Simulation summary

zinc-blende CdTe (space group F-43m), under uniaxial strain of -4.5% in the [111] direction, other dimensions fixed
functional: DFT-PBE
mean NN distance: 2.811 angstrom
shortest center-to-vertex distance in the Te coordination polyhedron: 2.811 angstrom
longest Te bond length in the first coordination shell: 2.829 angstrom